r2SCAN+U predicts that tetragonal CoF6K3 (space group I4/m, No. 87) has a mass per unit volume of 2.98 g/cm3 and a signed distance to the hull of all other phases (positive above) of 6 meV/atom. When CoF6K3 (phase not stated) is measured, the density is 3.11 g/cm³.

PBE0 predicts that cubic Ba2O6SrW (space group Fm-3m, No. 225) has a calculated E_g of 5.0 eV.